Computed values

K3TeO4F in #215 by r2SCAN -> mean electron mass 0.76 m_e
Cr3Sn in #223 by r2SCAN -> bulk modulus 215 GPa
Nb2V3Mo in #166, ε_biax = -1% in the (0001) plane by HSE06 -> computed band gap 0.00 eV
ordered CuAl0.5Ga0.5Se2 in #82 by LDA -> hole mass (harmonic mean over directions) 0.240 m_e
RuGa2 in #70, (001) in-plane biaxial strain of +1%, no out-of-plane cell relaxation by HSE06 -> mean distance to the nearest neighbour 2.562 Å, shortest distance from Ga to its first shell of neighbours 2.562 Å, longest distance from Ga to its first shell of neighbours 2.819 Å
Tl2Se in #164, keeping the In2Se lattice by PBEsol -> bulk modulus 44 GPa
NbB2 in #191, keeping the WB2 lattice by r²SCAN+SOC -> density of states within about 0.2 eV of the Fermi level 0.323 states/eV per atom
Mg3P2O8 in #64, keeping the Mg3V2O8 lattice by HSE06 -> computed smallest direct gap 6.280 eV